[r2SCAN with HSE06 band edges] BaAu2O4 (I41/a) (remark: only lower bounds): p-type pinning level above the valence band edge = -1.13 eV, n-type Fermi-level limit below the conduction band edge = -0.31 eV
[PBE0] CaF2 (Fm-3m), O on F's site next to a vacancy of Ca (remark: O_F–v_Ca(+1) can rearrange into a lower defect; the host may rearrange around O_F–v_Ca(+1); O_F–v_Ca can rearrange into a lower defect; the host may rearrange around O_F(+1); the host may rearrange around v_Ca(0)): E_bind for O_F• + V_Ca× → (O_F–V_Ca)• (energy cost of separating the pair) = 3.02 eV
[DD-RSH-CAM] SiSe2 (P21/c), Br on Se's site, site 4e at 0.28 0.03 0.62: ε(+/−) − Ev = 2.47 eV, Ec − ε(+/−) = 1.29 eV
[r2SCAN] rubidium auride (Pm3̄m), (100) face, top layer a half layer of Au, then Rb, from the bulk band edges: CBM depth below vacuum = 4.28 eV
[r2SCAN] Be₂PN₃ (Cmc2₁), (110) face, top layer BePN₂, then BeN: outward shift δz of outer P atoms with respect to mid-slab = -0.22 angstrom, outward shift δz of outer N atoms with respect to mid-slab = -0.02 angstrom, outward shift δz of outer Be atoms with respect to mid-slab = -0.17 angstrom
[r2SCAN+rVV10 with HSE06 band edges] YPSe3S (P-1), F on Se's site, site 2i at 0.08 0.04 0.73, in the growth that favours it most: E_form (EF at midgap) = 1.32 eV
[r2SCAN+rVV10] ZrHTeI (R3m): calculated minimum vertical band gap in the presence of SOC = 1.75 eV
[HSE06] AgMg2GaSe4 (I-42m), (101) surface, ending in half a plane of Ag over Se, from the bulk band edges: ionisation energy = 6.32 eV
[DD-RSH-CAM] α-molybdenum(VI) oxide, Cr_Mo: ε(−/2−) − Ev = 4.54 eV, Ec − ε(−/2−) = 0.14 eV
[r2SCAN with HSE06 band edges] CuPt-ordered Ga₀.₅Al₀.₅As, Mg_Ga, growth conditions most conducive to defect formation: E_form (EF at midgap) = 0.41 eV
[r2SCAN with HSE06 band edges] chalcopyrite Ga₀.₅Al₀.₅P, V_P (remark: further charges may be stable): emission FWHM at 300 K for hole capture in charge state -1 = 0.40 eV
[r2SCAN+rVV10] HgₓTi₁₋ₓSe (x = 0.867) (F4̄3m), randomly substituted solid solution: heat of mixing = -9.2 meV/atom, regular-solution interaction parameter = -0.158 eV per shared site, net magnetic spin moment μ_spin = 0.11 μB/atom, theoretical density = 7.49 g/cc, (V − V_Vegard)/V_Vegard = 0.8 %
[HSE06] wurtzite gallium(III) nitride (P6₃mc), F_N-C_N pair (remark: shallow levels aren't counted): highest thermodynamically stable charge state = 2 e, lowest charge at which the defect is stable = -1 e
[r2SCAN+rVV10 with HSE06 band edges] CdBeTe2 (I-42d), interstitial Cd: zero-phonon energy for hole capture at a centre of charge 0 = 1.58 eV, Franck–Condon shift for hole capture at charge 0 = 0.20 eV, average phonon energy for hole capture in charge state 0 = 34 meV, lower bound on the HR factor for hole capture at charge 0 = 5.8, classical hole capture barrier (q = 0) = 2.39 eV, emission peak energy for radiative hole capture in charge state 0 = 1.38 eV
[HSE06] ordered GeSe₀.₂₅S₀.₇₅ (P1̄), N_S, 2i site at (0.21, 0.69, 0.15) (remark: further charges may be stable): full width at half maximum of the emission band at 300 K for electron capture at charge 0 = 0.39 eV
[r2SCAN] α-quartz silicon dioxide, F interstitial migration, charge state -1 (remark: this method missed its lab check): migration energy barrier in the [0 0 1] direction = 0.28 eV